Calculated properties

formula, space group, case, theory, remark, depth of the G0W0 conduction band minimum below the vacuum level at the most stable surface [eV], "E_vac − E_VBM (G0W0, lowest-energy surface) [eV]"
SrSiO3(0 0 1), P212121, -, "G₀W₀@r2SCAN, with the vacuum from r2SCAN", -, 0.06, 7.93
CaSO4(10-10), P6222, -, "G₀W₀@r2SCAN, with the vacuum from r2SCAN", -, 0.64, 10.03
Cd2P2O7(0 1 1), P-1, -, "G₀W₀@r2SCAN, with the vacuum from r2SCAN", -, 3.61, 9.38
bismuth scandium oxide (BiScO4), P2/c, (1 0 0) slab, "G₀W₀@r2SCAN, with the vacuum from r2SCAN", about 1.4 eV more on a face of like energy, 3.85, 6.55
Zn3(AsO4)2, P21/c, (011) surface, "G₀W₀@r2SCAN, with the vacuum from r2SCAN", -, 4.45, 9.76
Ca11(CN2)2N6(0 0 1), P42/mnm, -, "G₀W₀@r2SCAN, with the vacuum from r2SCAN", about 0.7 eV more on a face of like energy; a learned potential puts a cut that couldn't be used 0.33 J/m² lower, 1.58, 3.55
SrGeO3(0 0 1), P212121, -, "G₀W₀@r2SCAN, with the vacuum from r2SCAN", -, 1.43, 7.93